Calculated properties

An In atom (bonded to 5 O; 3.20 Å from the defect) at an O vacancy holding one H (charge -1; as H on metal; the missing O was bonded to 1 In, 1 Ga and 1 Zn; nearest metals In at 1.6 Å, Ga at 1.7 Å, Zn at 2.5 Å, Zn at 2.7 Å and Ga at 3.7 Å) in amorphous InGaZnO4 was studied in HSE06 on r2SCAN geometries (remark: such values missed their lab check, which had only other elements; a learned potential made the glass; metals trap two of the electrons, and in HSE06 such forms are almost never as stable as charge +1), where its ¹¹⁵In quadrupolar coupling constant C_Q equals -236 MHz.